DFT results

formula  space group  case  functional  result
ordered Zr0.5Ti0.5NiH3  Amm2  -  r2SCAN+rVV10, from the optical spectrum  free-carrier plasma frequency ω_p 3.72 eV
KBCl4 (potassium tetrachloroborate)  Pnma  gap: G0W0  the Bethe-Salpeter equation (on r2SCAN's bands, from G0W0's gap)  calculated energy of the lowest optically active exciton (with E_g from G0W0) 8.13 eV
Br4SbZn  P-42c  -  r2SCAN+rVV10  magnetic moment per atom 0.00 μB/atom
BaCaTl  I4mm  -  PBEsol  magnetic moment per atom 0.00 μB/atom